First-principles data

Crystal & Case & Theory & Remark & Result \\
\hline
bare tetragonal SrTiO3(001), SrO-ended & ordered monolayer of the amine C6H7N (R-NH2 → RNH2*, R = phenyl), 2-molecule cell, 2.2 molecules/nm² & r2SCAN+rVV10 on rev-vdW-DF2 geometries & not checked against measurements; protons moved, so the layer isn't quite the equation's product & energy of reaction per attached molecule starting from the unfunctionalised substrate and the gas (negative if downhill) -1.32 eV \\
clean TiN(100) surface & ordered monolayer of the amine C10H6F17N (R-NH2 → RNH2*, R = 1H,1H,2H,2H-perfluorodecyl), 1-molecule cell, 2.8 molecules/nm² & rev-vdW-DF2 & not checked against measurements & energy of reaction per attached molecule starting from the unfunctionalised substrate and the gas (negative if downhill) -1.55 eV; area-normalised energy of reaction between the uncoated substrate and the vapour (negative when exothermic) -4.3 eV/nm²; substrate workfunction (WF) before SAM deposition 3.20 eV \\
bare (1-102)-oriented α-Al2O3 substrate & ordered monolayer of the phosphonic acid C4H11O3P (R-PO(OH)2 → RPO3H* + H*, R = butyl, H* on a surface anion), 2-molecule cell, 2.74 molecules/nm² & BEEF-vdW on rev-vdW-DF2 geometries & not checked against measurements; protons moved, so the layer isn't quite the equation's product & energy of reaction per attached molecule starting from the unfunctionalised substrate and the gas (negative if downhill) -3.72 eV \\
pristine (110) facet of Nb & ordered monolayer of the thiol C4H10S (R-SH → RS* + ½ H2, R = butyl), 2-molecule cell, 3.72 molecules/nm² & rev-vdW-DF2 & not checked against measurements & energy of reaction per attached molecule starting from the unfunctionalised substrate and the gas (negative if downhill) -3.02 eV; area-normalised energy of reaction between the uncoated substrate and the vapour (negative when exothermic) -11.2 eV/nm²; substrate workfunction (WF) before SAM deposition 4.71 eV \\
bare wurtzite ZnO(10-10) & ordered monolayer of the carboxylic acid C8H8O2 (R-COOH → RCOO* + H*, R = benzyl, H* on a surface anion), 2.98 molecules per nm², 1 per cell & optB88-vdW on rev-vdW-DF2 geometries & not checked against measurements & energy of reaction per attached molecule starting from the unfunctionalised substrate and the gas (negative if downhill) -2.96 eV \\
hydroxylated (-111) surface of monoclinic ZrO2, with 4.5 bridging OH per square nanometre & ordered monolayer of the aminosilane C16H37NSi (O-H* + R-SiMe2(NMe2) → O-SiMe2R* + HNMe2, R = dodecyl), 1-molecule cell, 2.25 molecules/nm² & optB88-vdW on rev-vdW-DF2 geometries & not checked against measurements; includes a rearrangement of the surface & energy of reaction per attached molecule starting from the unfunctionalised substrate and the gas (negative if downhill) -2.25 eV \\
bare rutile TiO2(110) & ordered monolayer of the phosphonic acid C11H26NO3P (R-PO(OH)2 → RPO3H* + H*, R = 11-aminoundecyl, H* on a surface anion), 5.23 molecules per nm², 2 per cell & rev-vdW-DF2 & not checked against measurements; sensitive to the slab's thickness; not every molecule is bonded to the surface; protons moved, so the layer isn't quite the equation's product & energy of reaction per attached molecule starting from the unfunctionalised substrate and the gas (negative if downhill) -2.82 eV; area-normalised energy of reaction between the uncoated substrate and the vapour (negative when exothermic) -14.7 eV/nm² \\
clean GaN(10-10) surface & ordered monolayer of the amine C18H39N (R-NH2 → RNH2*, R = octadecyl), 2-molecule cell, 4.06 molecules/nm² & BEEF-vdW on rev-vdW-DF2 geometries & not checked against measurements; protons moved, so the layer isn't quite the equation's product & energy of reaction per attached molecule starting from the unfunctionalised substrate and the gas (negative if downhill) -2.69 eV \\